Simulation summary

According to DFT (r2SCAN), Ni incorporated on the Hf sublattice in monoclinic HfO₂ (P2₁/c) (lowest-energy structure taken separately for each charge) (remark: the supercell may bias an open shell's anisotropy; not checked against measurements) has a slope of the formation energy with tensile biaxial strain in the (001) plane (charge -2, Fermi level at the valence band top) of -25 meV/% and a slope of the formation energy with tensile strain under uniaxial stress along [100] (charge -2, Fermi level at the valence band top) of -90 meV/%. At the scalar-relativistic r2SCAN level, the Fe–Os pair (neutral atoms, isolated) (unrestricted formalism, lowest electronic state obtained) shows a net number of unpaired spins (0.3 Å apart) of 2, a net number of unpaired spins (0.35 Å apart) of 2, a net number of unpaired spins (0.4 Å apart) of 2, a net number of unpaired spins (0.45 Å apart) of 2, a net number of unpaired spins (0.5 Å apart) of 2 and a net number of unpaired spins (0.6 Å apart) of 4. At the DD-PBE0 on HSE06 geometries level, the B-B pair (B_Ga–B_Ga) in wurtzite GaN (P6₃mc) (charge +1, spin 1/2, about C1 symmetry, nucleus: N with 1 B at 1.60 Å and 2 Ga at 2.00 to 2.01 Å, with the most spin) shows an isotropic ¹⁴N hyperfine coupling a of 30.6 MHz, an axial ¹⁴N hyperfine coupling b (A∥ = a + 2b) of 37.9 MHz, a quadrupole coupling eQVzz/h of ¹⁴N of 3.88 MHz and a net spin on the atom (in its Voronoi cell) of 0.810 electrons. At the r2SCAN+rVV10 level, wurtzite AlN, 180° domain wall, (314̄0) wall plane (array of kinks spaced 3.5 cells apart on an IDB*, wall moves as the kinks move, -3% equibiaxial strain in the (0001) plane) shows a mean bond length of Al (inside a domain) of 1.861 Å, a mean bond length of Al (at the wall) of 1.851 Å and a mean bond length of Al (at the moving wall's transition state) of 1.849 Å. At the DFT (r2SCAN) level, a Zn atom (bonded to 4 O; 3.70 Å from the defect) at an O vacancy (charge +2; the missing O was bonded to 2 In and 1 Zn; nearest metals Zn at 2.8 Å, In at 2.9 Å, Zn at 3.2 Å, In at 3.3 Å and Ga at 3.6 Å) in amorphous InGaZnO4 of low density (5.53 g/cm³) (remark: not checked against measurements; a learned potential made the glass; without the cell's charged background, about 0.2 eV higher per unit of positive charge; with the core hole its sign may differ) shows an initial-state Zn 1s binding-energy shift (relative to its element's mean in the defect-free film) of -0.45 eV and an initial-state Zn 1s binding-energy shift (relative to the same atom without the defect) of -0.07 eV. According to CCSD(T)//ωB97X-D3(BJ), the gas-phase dissociation HfCl(OMe)2 → Hf(OMe)2 + Cl (remark: not checked against measurements) has a bond dissociation energy at 0 K of 4.96 eV. According to r2SCAN+rVV10, a slab model of the orthorhombic Pca21 Hf₀.₅Zr₀.₅O₂ (001) surface (free-standing, 6 cation layers) ((1×2) slab polarized along c, alternating planes of hafnium and zirconium, 1 O²⁻ per 53 Å² cell taken from the negative face and placed on the positive face) (remark: the same calculation in HSE06 missed its lab check; it may have no barrier to the lower form; only metastable; the k-mesh can miss a band edge) has an ionisation energy (from the bulk band edge, polarization's positive face) of 7.51 eV and an ionisation energy (from the bulk band edge, polarization's negative face) of 8.15 eV. According to scalar-relativistic MP2, the La–Lu pair (neutral atoms, isolated) (lowest state found, referenced to the free atoms) (remark: not checked against measurements) has an interaction energy (1.2 Å apart) of 121.7 eV, an interaction energy (1.3 Å apart) of 79.74 eV, an interaction energy (1.4 Å apart) of 52.32 eV, an interaction energy (1.5 Å apart) of 34.19 eV, an interaction energy (2 Å apart) of 2.613 eV and an interaction energy (2.2 Å apart) of -0.163 eV. At the HSE06 on r2SCAN geometries level, the recoil ejection of Cl from the surface of Cl-covered Si(111) with one Cl adsorbed on each first-layer Si atom (momentum imparted along the outward normal to the topmost atom, Cl, held to the surface by 1 Cl-Si bond, 1.15 nm² surface cell at 0 K) (remark: the same calculation in r2SCAN missed its lab check on differences between elements' cohesive energies) shows a frozen-atom removal energy (to take neutral Cl far away with every atom frozen) of 3.99 eV. At the r2SCAN+rVV10 level, Si-doped monoclinic HfO₂ (P21/c) with 18.8% of cation sites substituted (fully relaxed, single Hf₂₆Si₆O₆₄ SQS) (remark: the monoclinic phase is strongly distorted) shows a mean static permittivity (at fixed strain) of 19.0, a lowest principal static permittivity (at fixed strain) of 15.7, a middle principal static permittivity (at fixed strain) of 19.3 and a highest principal static permittivity (at fixed strain) of 21.8. At the rev-vdW-DF2 level, cyclo[C(C(CH₂)(CH₃))CHCHC(CH₂)CHCH] adsorbate on the (0001) surface of ruthenium (remark: this method missed its lab check) shows a formation energy (against CH4(g) and H2(g)) of 6.41 eV. According to HSE06 + Boltzmann transport with a constant mean free path, Ni₁₂K₂As₇ (P6̄) (DFT-r2SCAN optimised crystal structure) (remark: the same calculation in r2SCAN missed its lab check; the mean Hall coefficient's sign depends on the scattering that is assumed; so anisotropic that a polycrystal's value can lie far from the mean) has an ordinary weak-field Hall coefficient at 295 K (negative if electron-like) (field along a) of -3.09 ×10⁻¹⁰ m³/C, an ordinary weak-field Hall coefficient at 295 K (negative if electron-like) (field along c) of 6.53 ×10⁻¹⁰ m³/C and an ordinary weak-field Hall coefficient at 295 K (negative if electron-like) (averaged over directions) of 0.118 ×10⁻¹⁰ m³/C.